Q: What does HISS give for interstitial O in amorphous InGaZnO4 (at a site where it rests at charge 0 as a peroxide ion, with O bonded to Ga at 1.95 Å, In at 2.29 Å, and O bonded to Ga at 1.90 Å, Zn at 1.97 Å) (remark: a learned potential made the glass; not checked against measurements, and a related check on crystals missed; a single hole may be bound too weakly; one site in one model)?
A: The correlation energy U including structural relaxation is -1.29 eV.

Task: estimate the hybrid DFT (HSE06) result for interstitial O in a non-crystalline In-Ga-Zn mixed oxide (In:Ga:Zn = 5:1:6 by moles of metal) (at a site where it rests at charge 0 as a peroxide ion, with O bonded to Zn at 2.15 Å, In at 2.26 Å, Zn at 2.45 Å, and O bonded to Zn at 2.01 Å, In at 2.23 Å, Ga at 2.32 Å) (remark: a learned potential made the glass; not checked against measurements, and a related check on crystals missed; a single hole may be bound too weakly; one site in one model; includes a lasting rearrangement of the glass).
Answer: correlation energy U including structural relaxation -1.31 eV

Q: What does TASK give for model 2 of the a-SiO₂/a-InGaZnO₄ interface with a nearby oxygen vacancy (3.2 Å deep in the a-InGaZnO₄ layer measured from interface 1, bonded to 2 Ga and 1 Zn) (remark: one site in one model; a nearby site is lower; a lower state of another sort isn't counted; not converged with the cell's size; a lower structure may be missing; the same calculation in HSE06 missed its lab check)?
A: The effective correlation energy U for defect charge q = +1 is -0.60 eV.

Q: What does HSE06 (relaxed in HSE06) give for the self-trapped-hole peroxide state (q = +2) in a-In-Ga-Zn-O with In:Ga:Zn = 4:1:1 (average over sites at the VBM) (remark: a learned potential made the glass; not checked against measurements, and a related check on crystals missed)?
A: The correlation energy U including structural relaxation is -0.75 eV.

Q: What does hybrid DFT (HSE06) give for an O vacancy near the interface of Al2O3 on Al0.25Ga0.75N(0001) (3.9 Å into the amorphous Al2O3 from interface 2, the N face, (000-1), of Al0.25Ga0.75N against Al2O3, at a site bonded to 4 Al) (remark: one site in one model; a lower structure may be missing; this method missed its lab check)?
A: The effective correlation energy U for defect charge q = +1 is -1.16 eV.

Task: estimate the hybrid DFT (HSE06) result for an interstitial O2 molecule in amorphous In-Zn oxide (In:Zn = 2:1) (mean over sites beside voids) (remark: a learned potential made the glass; not checked against measurements, and a related check on crystals missed).
Answer: correlation energy U including structural relaxation 0.37 eV

Task: estimate the DFT (r2SCAN) result for the N dopant at the O site of amorphous Ga-Zn-O with cation ratio Ga:Zn = 1:1 (original O-site coordination: 1 Ga + 2 Zn at 1.79, 1.90 and 1.95 Å, respectively) (remark: a learned potential made the glass; not checked against measurements, and a related check on crystals missed; a single hole may be bound too weakly; one site in one model; includes a lasting rearrangement of the glass).
Answer: correlation energy U including structural relaxation 0.62 eV

Task: estimate the DD-PBE0 result for nitrogen incorporated in place of oxygen in an amorphous oxide of In, Ga and Zn in the atomic ratio 10:1:1 (at an O site with original In–O bond lengths of 2.09, 2.15, 2.26 and 2.42 Å) (remark: a learned potential made the glass; not checked against measurements, and a related check on crystals missed; a single hole may be bound too weakly; one site in one model; includes a lasting rearrangement of the glass).
Answer: correlation energy U including structural relaxation -0.49 eV

Task: estimate the DFT (r2SCAN) result for the N dopant at the O site of amorphous In-Zn-O with cation ratio In:Zn = 1:2 (O site, d(O–Zn) = 2.02, 2.04 Å and d(O–In) = 2.09, 2.16 Å in the pristine structure) (remark: a learned potential made the glass; not checked against measurements, and a related check on crystals missed; a single hole may be bound too weakly; one site in one model; in a larger cell the conduction band may take its electrons).
Answer: correlation energy U including structural relaxation 0.06 eV

Q: What does HISS give for an interstitial O₂ molecule in a-InGaZnO of composition In:Ga:Zn = 3:1:2 (at a site next to a void, relaxing in charge state 0 to triplet O₂ with one O–Zn bond of 2.45 Å and the other O not bonded to any metal) (remark: a learned potential made the glass; not checked against measurements, and a related check on crystals missed; one site in one model; includes a lasting rearrangement of the glass)?
A: The correlation energy U including structural relaxation is -0.47 eV.

Task: estimate the TASK result for a Si vacancy near the interface of SiO2 on Si(110) (6.7 Å into the Si from interface 1, at a site bonded to 4 Si) (remark: one site in one model; a nearby site is lower; a lower state of another sort isn't counted; the same calculation in HSE06 missed its lab check).
Answer: effective correlation energy U for defect charge q = +1 0.37 eV and effective correlation energy U for defect charge q = -1 0.02 eV

Q: What does DFT (r2SCAN) give for interstitial O in a non-crystalline In-Ga-Zn mixed oxide (In:Ga:Zn = 1:3:2 by moles of metal) (at a site where it rests at charge 0 as a peroxide ion, with O bonded to Ga at 1.88 Å, Zn at 2.08 Å, and O bonded to Ga at 1.84 Å) (remark: a learned potential made the glass; not checked against measurements, and a related check on crystals missed; a single hole may be bound too weakly; one site in one model)?
A: The correlation energy U including structural relaxation is -0.09 eV.

Task: estimate the HSE06 (relaxed in HSE06) result for the N dopant at the O site of amorphous In-Ga-O with cation ratio In:Ga = 1:1 (O site, d(O–Ga) = 1.98, 2.04 Å and d(O–In) = 2.16, 2.54 Å in the pristine structure) (remark: a learned potential made the glass; not checked against measurements, and a related check on crystals missed; one site in one model).
Answer: correlation energy U including structural relaxation -0.70 eV

Q: What does DFT (r2SCAN) give for O_i near the a-Al₂O₃/a-InGa₃Zn₂O₈ interface (1.2 Å into the amorphous Al2O3 from interface 2, bonded to 1 Ga + 1 O + 1 Zn at charge +2, bonded to 2 Al + 1 Zn at charge -2) (remark: one site in one model; includes a wider rearrangement of the stack; not converged with the cell's size; the same calculation in HSE06 missed its lab check)?
A: The effective correlation energy U for defect charge q = -1 is -0.35 eV.

Q: What does HSE06 (relaxed in HSE06) give for the N dopant at the O site of amorphous Ga-Zn-O with cation ratio Ga:Zn = 1:5 (at an O site with original Zn–O bond lengths of 1.93, 1.95, 1.95 and 2.02 Å) (remark: a learned potential made the glass; not checked against measurements, and a related check on crystals missed; one site in one model)?
A: The correlation energy U including structural relaxation is 0.33 eV.

Task: estimate the HSE06 (relaxed in HSE06) result for N on O's site in amorphous In-Ga-Zn oxide (In:Ga:Zn = 1:1:2) (at an O site originally bonded to Zn at 1.93 Å, Zn at 2.01 Å, In at 2.08 Å, Zn at 2.11 Å) (remark: a learned potential made the glass; not checked against measurements, and a related check on crystals missed; one site in one model).
Answer: correlation energy U including structural relaxation 0.13 eV

Q: What does DFT (r2SCAN) give for self-trapped holes (a peroxide at charge +2) in amorphous In-Ga oxide (In:Ga = 1:2) (on atoms within a few Å of an O site at the top of the valence band, originally bonded to Ga at 1.81 Å, Ga at 1.86 Å) (remark: a learned potential made the glass; not checked against measurements, and a related check on crystals missed; a single hole may be bound too weakly; one site in one model; the holes would rather be in the valence band)?
A: The correlation energy U including structural relaxation is -0.17 eV.

Q: What does hybrid DFT (HSE06) give for an interstitial C defect in the near-interface region of a SiO₂/4H-SiC(11̄00) stack (1.1 Å into the amorphous SiO2 from interface 1, bonded to 1 C + 1 O at charge +2, bonded to 1 O + 2 Si at charge -2) (remark: one site in one model; includes a wider rearrangement of the stack; this method missed its lab check)?
A: The effective correlation energy U for defect charge q = 0 is 1.11 eV.

Q: What does HSE06 (relaxed in HSE06) give for interstitial O in a non-crystalline In-Ga-Zn mixed oxide (In:Ga:Zn = 3:1:1 by moles of metal) (site whose q = 0 relaxed structure is a peroxide, cation distances 2.08 Å (Ga) and 2.11 Å (In) for one O, 2.18, 2.24 and 2.43 Å (all In) for the other) (remark: a learned potential made the glass; not checked against measurements, and a related check on crystals missed; one site in one model; a lower form of another sort isn't counted)?
A: The correlation energy U including structural relaxation is -0.48 eV.

Task: estimate the hybrid DFT (HSE06) result for the O-site N dopant in a-In₂O₃ (at an O site with original In–O bond lengths of 2.06, 2.13, 2.21 and 2.44 Å) (remark: a learned potential made the glass; not checked against measurements, and a related check on crystals missed; a single hole may be bound too weakly; one site in one model).
Answer: correlation energy U including structural relaxation -0.64 eV

Task: estimate the hybrid DFT (HSE06) result for nitrogen incorporated in place of oxygen in an amorphous oxide of In, Ga and Zn in the atomic ratio 2:2:1 (O site, d(Ga–O) = 1.86, 1.92 Å and d(In–O) = 2.17 Å in the defect-free cell) (remark: a learned potential made the glass; not checked against measurements, and a related check on crystals missed; a single hole may be bound too weakly; one site in one model).
Answer: correlation energy U including structural relaxation 0.19 eV

Task: estimate the DFT (r2SCAN) result for O_i in a-Ga-Zn-O (Ga:Zn = 5:1) (at a site where it rests at charge 0 as a peroxide ion, with O bonded to Ga at 1.90 Å, and O bonded to Ga at 1.92 Å, Ga at 2.01 Å) (remark: a learned potential made the glass; not checked against measurements, and a related check on crystals missed; a single hole may be bound too weakly; one site in one model).
Answer: correlation energy U including structural relaxation -0.19 eV

Task: estimate the TASK result for O_i near the a-HfO₂/a-InGaZnO₄ interface (0.5 Å into the amorphous HfO2 from interface 1, bonded to 1 O + 1 Zn at charge +2, bonded to 1 Hf + 1 In + 1 Zn at charge -2) (remark: one site in one model; a broken-symmetry spin state; its depth differs with its charge; the same calculation in HSE06 missed its lab check).
Answer: effective correlation energy U for defect charge q = +1 0.18 eV

Task: estimate the DFT (r2SCAN) result for an unsaturated bond on a Ge atom bonded to three other Ge atoms, close to the interface of GeO₂ on Ge(001), model 2 (2.3 angstroms inside the germanium from interface 1) (remark: one site in one model; the same calculation in HSE06 failed its lab check on Si and SiC).
Answer: effective correlation energy U for defect charge q = 0 0.22 eV

Task: estimate the hybrid DFT (HSE06) result for O_i near the a-Al₂O₃/a-InGaZnO₄ interface (2.3 Å into the amorphous Al2O3 from interface 1, bonded to 1 Al + 1 In + 1 O at charge +1, bonded to 2 Al + 1 In at charge -2) (remark: one site in one model; includes a wider rearrangement of the stack; the defect moves or rebonds away from this site; not converged with the cell's size; this method missed its lab check).
Answer: effective correlation energy U for defect charge q = 0 0.70 eV and effective correlation energy U for defect charge q = -1 -0.34 eV

Task: estimate the hybrid DFT (HSE06) result for the self-trapped-hole peroxide state (q = +2) in a-In-Ga-Zn-O with In:Ga:Zn = 3:2:1 (on atoms within a few Å of an O site at the top of the valence band, originally bonded to Ga at 1.96 Å, Zn at 1.97 Å, Zn at 2.04 Å, In at 2.32 Å) (remark: a learned potential made the glass; not checked against measurements, and a related check on crystals missed; a single hole may be bound too weakly; one site in one model).
Answer: correlation energy U including structural relaxation -0.50 eV

Q: What does TASK give for an O vacancy near the (0001)-oriented 4H-SiC/Al₂O₃ interface (2.2 Å into amorphous Al₂O₃ from interface 2 (C face, (0001̄), of 4H-SiC), site bonded to 3 Al) (remark: one site in one model; includes a wider rearrangement of the stack; not converged with the cell's size; a lower structure may be missing; the same calculation in HSE06 missed its lab check)?
A: The effective correlation energy U for defect charge q = +1 is -0.03 eV.

Task: estimate the hybrid DFT (HSE06) result for a Si dangling bond (backed by two Si and one Ge, a centre of the Pb family) near the interface of Si₀.₅Ge₀.₅(001)/SiO₂ interface with Si₀.₅Ge₀.₅ pseudomorphically strained to Si (Si₀.₅Ge₀.₅ side of interface 1, d = 0.9 Å) (remark: one site in one model; this method failed its lab check on Si and SiC).
Answer: effective correlation energy U for defect charge q = 0 0.68 eV

Task: estimate the hybrid DFT (HSE06) result for O_i in a-In-Ga-O (In:Ga = 3:1) (site whose q = 0 relaxed structure is a peroxide, cation distances 2.04 Å (Ga) and 2.14 Å (In) for one O, 2.16, 2.32 and 2.40 Å (all In) for the other) (remark: a learned potential made the glass; not checked against measurements, and a related check on crystals missed; a single hole may be bound too weakly; one site in one model).
Answer: correlation energy U including structural relaxation -1.06 eV

Task: estimate the DFT (r2SCAN) result for V_Si near the Si₃N₄/Si(001) interface (1.1 Å inside Si, measured from interface 2, 2 N + 2 Si bonded) (remark: one site in one model; includes a wider rearrangement of the stack; not converged with the cell's size; the same calculation in HSE06 missed its lab check).
Answer: effective correlation energy U for defect charge q = +1 -2.08 eV and effective correlation energy U for defect charge q = 0 0.80 eV

Task: estimate the hybrid DFT (HSE06) result for nitrogen incorporated in place of oxygen in an amorphous oxide of In, Ga and Zn in the atomic ratio 2:1:2 (site-averaged) (remark: a learned potential made the glass; not checked against measurements, and a related check on crystals missed; a single hole may be bound too weakly).
Answer: correlation energy U including structural relaxation -0.15 eV

Task: estimate the HISS result for an H interstitial near the interface of pseudomorphic Al₀.₂₅Ga₀.₇₅N with GaN(0001) (2.5 Å into the Al0.25Ga0.75N from interface 1, the Ga face, (0001), of GaN against Al0.25Ga0.75N, bonded to 1 N at charge +1, bonded to 3 Ga at charge -1) (remark: one site in one model; the same calculation in HSE06 missed its lab check).
Answer: effective correlation energy U for defect charge q = 0 -1.83 eV